At the r2SCAN meta-GGA level, La5Sn3 in P63/mcm (no spin) shows a K_0 of 48 GPa. According to r²SCAN+rVV10, diamond cubic Si in Fd-3m has a K_0 of 98 GPa. Experiment gives it a bulk modulus of 98 GPa (isothermal). According to r2SCAN meta-GGA, Y3Co8Sn4 in P63mc, hexagonal has a K_0 of 111 GPa. According to r2SCAN meta-GGA, MgSc6Si2Se14 in P3, trigonal has a K_0 of 59 GPa. At the r2SCAN meta-GGA level, MgB2O4 in C2/c, monoclinic shows a K_0 of 166 GPa. According to r2SCAN meta-GGA, CaAl2As2O7 in R32 has a K_0 of 75 GPa. At the r2SCAN meta-GGA level, SrFe2Ge2 in C2/m shows a K_0 of 68 GPa. At the r²SCAN+rVV10 level, Ba2SiTe4 in P21/m, monoclinic shows a K_0 of 26 GPa. At the r2SCAN meta-GGA level, Ac2IrBr in R-3m, rhombohedral shows a K_0 of 44 GPa. According to r²SCAN+rVV10, HgZn2S3 in Fdd2, orthorhombic has a K_0 of 74 GPa. According to r2SCAN meta-GGA, Fe5B3 in I4/mcm, tetragonal has a K_0 of 226 GPa. At the r²SCAN+rVV10 level, GeAs2Te4 in R-3m, rhombohedral (non-spin-polarized) shows a K_0 of 40 GPa.